## a-InGaZnO4 (cooling rate 3 K/ps), O atom (bonded to 1 In, 1 Ga and 1 Zn at 1.85 to 2.08 Å), defect-free, quenched sample 7
r²SCAN results
remark: such values missed their lab check; a learned potential made the glass
quadrupole coupling C_Q of ¹⁷O: 3.73 MHz
field-gradient asymmetry η: 0.76